Calculated properties

sapphire (Al<sub>2</sub>O<sub>3</sub>), Cl dopant on an O site (Cl<sub>O</sub>), C2-symmetric defect with net charge +1 / RPBE at r2SCAN's lattice / average distance between the defect Cl atom and 2 neighboring Al atoms: 2.125 Å